formula & case & functional & remark & Hirshfeld spin population of the monatomic O ligand on the central Ta & Hirshfeld spin population of the monatomic H ligand on the central Ta & lowest Hirshfeld spin population on one isopropoxo ligand & highest Hirshfeld spin population on one isopropoxo ligand \\
\hline
gaseous Ta(O)H(OiPr)2⁻ & doublet, anion of: hydridodiisopropoxooxotantalum & ωB97X-D3(BJ) & the ion is at best metastable & 0.01 & 0.04 & 0.06 & 0.08 \\